DFT (PBEsol) gives rhombohedral CsIrTe2 [#166] (remark: doubtful) a static ε_r of 16.0.
DFT (PBEsol) gives Sn2CN4 [Aea2] (+1.2% uniaxial strain along [001]) a static ε_r of 11.4.